Simulation summary

formula  system  functional  remark  result
shorted capacitor of wurtzite Al<sub>0.67</sub>Sc<sub>0.33</sub>N (0001) between a molybdenum (110) bottom electrode and a tungsten (110) top electrode  8 cation planes thick, ordered alloy with zigzag chains of the rarer cation, bcc Mo and bcc W strained to fit the film, abrupt single-domain model, at the top electrode  PBEsol with a finer k-mesh on r2SCAN+rVV10 geometries  the same calculation in r2SCAN+rVV10 missed its lab check; includes any change in the interface's bonding  change in the electron barrier on polarization switching (pointing away from the electrode minus toward it) -0.49 eV
orthorhombic (Pca2_1) HfO<sub>2</sub>(001) ferroelectric capacitor with W(110) electrodes at zero bias  10 cation planes thick, bcc W strained to fit the film, abrupt single-domain model, polarization counted from cubic fluorite  TASK on r2SCAN+rVV10 geometries  the same calculation in r2SCAN+rVV10 missed its lab check; includes any change in the interface's bonding  change in the electron barrier on polarization switching (pointing away from the electrode minus toward it) -0.52 eV
ferroelectric Pca2_1 ZrO<sub>2</sub>(001) film sandwiched between C-terminated TaC(111) electrodes under short-circuit conditions  8 cation planes thick, rock-salt TaC strained to fit the film, abrupt single-domain model, polarization counted from cubic fluorite  TASK on r2SCAN+rVV10 geometries  the same calculation in r2SCAN+rVV10 missed its lab check; an electrode reconstructed; includes any change in the interface's bonding  change in the electron barrier on polarization switching (pointing away from the electrode minus toward it) -0.36 eV
orthorhombic (Pca2_1) Hf<sub>0.5</sub>Zr<sub>0.5</sub>O<sub>2</sub>(001) ferroelectric capacitor with W(110) electrodes at zero bias  8 cation planes thick, ordered alloy, bcc W strained to fit the film, abrupt single-domain model, polarization counted from cubic fluorite, with 1/2 N added for each outermost cation at its top interface, at the bottom electrode  RPBE on r2SCAN+rVV10 geometries  the same calculation in r2SCAN+rVV10 missed its lab check; includes any change in the interface's bonding  change in the electron barrier on polarization switching (pointing away from the electrode minus toward it) -0.47 eV
ferroelectric Pca2_1 Hf<sub>0.5</sub>Zr<sub>0.5</sub>O<sub>2</sub>(001) film sandwiched between Ti-terminated TiN(111) electrodes under short-circuit conditions  8 cation planes thick, ordered alloy, rock-salt TiN strained to fit the film, abrupt single-domain model, polarization counted from cubic fluorite, with 1/2 O added and 1/2 H added for each outermost cation at its top interface, at the top electrode  PBEsol with a finer k-mesh on r2SCAN+rVV10 geometries  the same calculation in r2SCAN+rVV10 missed its lab check; includes any change in the interface's bonding  change in the electron barrier on polarization switching (pointing away from the electrode minus toward it) -0.25 eV
shorted capacitor of wurtzite Al<sub>0.67</sub>Sc<sub>0.33</sub>N (0001) on W(110) and under Al(111)  8 cation planes thick, ordered alloy with zigzag chains of the rarer cation, bcc W and fcc Al strained to fit the film, abrupt single-domain model, at the top electrode  PBEsol with a finer k-mesh on r2SCAN+rVV10 geometries  the same calculation in r2SCAN+rVV10 missed its lab check; an electrode reconstructed; includes any change in the interface's bonding  change in the electron barrier on polarization switching (pointing away from the electrode minus toward it) -0.06 eV
(0001)-oriented wurtzite Ga<sub>0.67</sub>Sc<sub>0.33</sub>N between short-circuited aluminum-terminated RhAl(001) electrodes  8 cation planes thick, ordered alloy with zigzag chains of the rarer cation, CsCl-type RhAl strained to fit the film, abrupt single-domain model  PBEsol with a finer k-mesh on r2SCAN+rVV10 geometries  the same calculation in r2SCAN+rVV10 missed its lab check; includes any change in the interface's bonding  change in the electron barrier on polarization switching (pointing away from the electrode minus toward it) -1.15 eV
a shorted capacitor of tetragonal (P4mm) PbZr0.5Ti0.5O3 (001) between Cr(001) electrodes  17 cation planes thick, ending in (Zr,Ti)O2, ordered alloy, bcc Cr strained to fit the film, abrupt single-domain model  PBEsol with a finer k-mesh on r2SCAN+rVV10 geometries  the same calculation in r2SCAN+rVV10 missed its lab check; carriers spilled into the film in r2SCAN+rVV10, so barriers and fields reflect a pinned band edge, not the interface; includes any change in the interface's bonding  change in the electron barrier on polarization switching (pointing away from the electrode minus toward it) 0.52 eV
polar orthorhombic Hf<sub>0.5</sub>Zr<sub>0.5</sub>O<sub>2</sub>(111) thin film (space group Pca2_1) with platinum (111) top and bottom electrodes shorted together  6 cation planes thick, ordered alloy, fcc Pt strained to fit the film, abrupt single-domain model, polarization counted from cubic fluorite, with 1/2 H added for each outermost cation at its top interface, at the bottom electrode  LDA on r2SCAN+rVV10 geometries  the same calculation in r2SCAN+rVV10 missed its lab check; an electrode reconstructed; includes any change in the interface's bonding  change in the electron barrier on polarization switching (pointing away from the electrode minus toward it) 0.06 eV
a shorted capacitor of wurtzite Al0.67Sc0.33N (0001) between Mo(110) electrodes  8 cation planes thick, ordered alloy with zigzag chains of the rarer cation, bcc Mo strained to fit the film, abrupt single-domain model, with Pt in place of the metal of the electrode's first plane at its top interface, at the bottom electrode  r2SCAN+rVV10  this method missed its lab check; an electrode reconstructed; includes any change in the interface's bonding  change in the electron barrier on polarization switching (pointing away from the electrode minus toward it) -0.30 eV; effective screening length -0.013 Å
ferroelectric Pca2_1 ZrO<sub>2</sub>(001) film sandwiched between N-terminated WN(0001) electrodes under short-circuit conditions  8 cation planes thick, NiAs-type WN strained to fit the film, abrupt single-domain model, polarization counted from cubic fluorite  PBEsol with a finer k-mesh on r2SCAN+rVV10 geometries  the same calculation in r2SCAN+rVV10 missed its lab check; the electrode is strained by up to 6.8%; an electrode reconstructed; includes any change in the interface's bonding  change in the electron barrier on polarization switching (pointing away from the electrode minus toward it) -1.96 eV
(0001)-oriented wurtzite Al<sub>0.86</sub>Sc<sub>0.14</sub>N between short-circuited vanadium-terminated VN(111) electrodes  8 cation planes thick, ordered alloy with zigzag chains of the rarer cation, rock-salt VN strained to fit the film, abrupt single-domain model  r2SCAN+rVV10  this method missed its lab check; includes any change in the interface's bonding  change in the electron barrier on polarization switching (pointing away from the electrode minus toward it) -0.97 eV; effective screening length -0.033 Å
orthorhombic (Pca2_1) ZrO<sub>2</sub>(001) ferroelectric capacitor with Mo(110) electrodes at zero bias  8 cation planes thick, bcc Mo strained to fit the film, abrupt single-domain model, polarization counted from cubic fluorite, with 1/2 H added for each outermost cation at its top interface, at the bottom electrode  PBEsol on r2SCAN+rVV10 geometries  the same calculation in r2SCAN+rVV10 missed its lab check; includes any change in the interface's bonding  change in the electron barrier on polarization switching (pointing away from the electrode minus toward it) 0.01 eV
a shorted capacitor of wurtzite Ga0.67Sc0.33N (0001) between Cu(111) electrodes  8 cation planes thick, ordered alloy with zigzag chains of the rarer cation, fcc Cu strained to fit the film, abrupt single-domain model  r2SCAN+rVV10  this method missed its lab check; includes any change in the interface's bonding  change in the electron barrier on polarization switching (pointing away from the electrode minus toward it) -0.03 eV; effective screening length -0.001 Å
short-circuited Hf(0001)/wurtzite Al<sub>0.75</sub>Y<sub>0.25</sub>N(0001)/Hf(0001) capacitor  8 cation planes thick, ordered alloy with zigzag chains of the rarer cation, hcp Hf strained to fit the film, single domain  LDA on r2SCAN+rVV10 geometries  the same calculation in r2SCAN+rVV10 missed its lab check; the electrode is strained by up to 5.0%; an interface reacted; a band edge may be pinned at the Fermi level; includes any change in the interface's bonding  change in the electron barrier on polarization switching (pointing away from the electrode minus toward it) -0.55 eV
TiN(001)/P4mm-PbZr<sub>0.5</sub>Ti<sub>0.5</sub>O<sub>3</sub>(001)/TiN(001) capacitor under short-circuit boundary conditions  17 cation planes thick, ending in PbO, ordered alloy, rock-salt TiN strained to fit the film, abrupt single-domain model  TASK on r2SCAN+rVV10 geometries  the same calculation in r2SCAN+rVV10 missed its lab check; the electrode is strained by up to 5.5%; sensitive to spin; a band edge is near the Fermi level in r2SCAN+rVV10, so carriers may spill into the film; electrons in the film probably pin an interface's barrier; includes any change in the interface's bonding  change in the electron barrier on polarization switching (pointing away from the electrode minus toward it) -0.80 eV
ferroelectric Pca2_1 ZrO<sub>2</sub>(001) film sandwiched between Ti-terminated TiN(111) electrodes under short-circuit conditions  8 cation planes thick, rock-salt TiN strained to fit the film, abrupt single-domain model, polarization counted from cubic fluorite, with 1 O added for each outermost cation at its top interface, at the bottom electrode  r2SCAN+rVV10  this method missed its lab check; includes any change in the interface's bonding  change in the electron barrier on polarization switching (pointing away from the electrode minus toward it) 0.41 eV; effective screening length 0.037 Å
orthorhombic (Pca2_1) ZrO<sub>2</sub>(111) ferroelectric capacitor with Ru(0001) electrodes at zero bias  6 cation planes thick, hcp Ru strained to fit the film, abrupt single-domain model, polarization counted from cubic fluorite, with 1 O removed for each outermost cation at its top interface, at the bottom electrode  r2SCAN+rVV10  this method missed its lab check; includes any change in the interface's bonding  change in the electron barrier on polarization switching (pointing away from the electrode minus toward it) -0.29 eV; effective screening length -0.040 Å
ferroelectric Pca2_1 HfO<sub>2</sub>(001) film sandwiched between Ti-terminated TiN(111) electrodes under short-circuit conditions  10 cation planes thick, rock-salt TiN strained to fit the film, abrupt single-domain model, polarization counted from cubic fluorite  r2SCAN+rVV10  this method missed its lab check; includes any change in the interface's bonding  change in the electron barrier on polarization switching (pointing away from the electrode minus toward it) -0.07 eV; effective screening length -0.006 Å
shorted capacitor of wurtzite Al<sub>0.67</sub>Sc<sub>0.33</sub>N (0001) between a platinum (111) bottom electrode and a palladium (111) top electrode  8 cation planes thick, ordered alloy with zigzag chains of the rarer cation, fcc Pt and fcc Pd strained to fit the film, abrupt single-domain model, at the bottom electrode  PBEsol on r2SCAN+rVV10 geometries  the same calculation in r2SCAN+rVV10 missed its lab check; includes any change in the interface's bonding  change in the electron barrier on polarization switching (pointing away from the electrode minus toward it) -0.31 eV
a shorted capacitor of wurtzite Zn0.67Mg0.33O (0001) between Al-ended NiAl(001) electrodes  8 cation planes thick, ordered alloy with zigzag chains of the rarer cation, CsCl-type NiAl strained to fit the film, single domain  PBEsol with a finer k-mesh on r2SCAN+rVV10 geometries  the same calculation in r2SCAN+rVV10 missed its lab check; an interface reacted; sensitive to the k-mesh; carriers spilled into the film in r2SCAN+rVV10, so barriers and fields reflect a pinned band edge, not the interface; includes any change in the interface's bonding  change in the electron barrier on polarization switching (pointing away from the electrode minus toward it) -0.36 eV
a shorted capacitor of polar (Pca21) Hf0.5Zr0.5O2 (001) between Mo(110) electrodes  8 cation planes thick, ordered alloy, bcc Mo strained to fit the film, abrupt single-domain model, polarization counted from cubic fluorite, with Al in place of all the outermost cations and 1/2 O removed for each outermost cation at its top interface, at the bottom electrode  PBEsol with a finer k-mesh on r2SCAN+rVV10 geometries  the same calculation in r2SCAN+rVV10 missed its lab check; includes any change in the interface's bonding  change in the electron barrier on polarization switching (pointing away from the electrode minus toward it) -0.01 eV
parallel-plate capacitor of wurtzite-type Al<sub>0.86</sub>B<sub>0.14</sub>N(0001) with both Ir(111) plates grounded  8 cation planes thick, ordered alloy with zigzag chains of the rarer cation, fcc Ir strained to fit the film, abrupt single-domain model  RPBE on r2SCAN+rVV10 geometries  the same calculation in r2SCAN+rVV10 missed its lab check; includes any change in the interface's bonding  change in the electron barrier on polarization switching (pointing away from the electrode minus toward it) 0.62 eV
CoSi<sub>2</sub>(001)/Pca2_1-Hf<sub>0.5</sub>Zr<sub>0.5</sub>O<sub>2</sub>(001)/CoSi<sub>2</sub>(001) junction in short circuit with Si termination of both electrodes  8 cation planes thick, ordered alloy, fluorite-type CoSi2 strained to fit the film, abrupt single-domain model, polarization counted from cubic fluorite, with 1/2 F added for each outermost cation at its top interface, at the bottom electrode  PBEsol with a finer k-mesh on r2SCAN+rVV10 geometries  the same calculation in r2SCAN+rVV10 missed its lab check; the electrode is strained by up to 5.1%; an electrode reconstructed; includes any change in the interface's bonding  change in the electron barrier on polarization switching (pointing away from the electrode minus toward it) -0.07 eV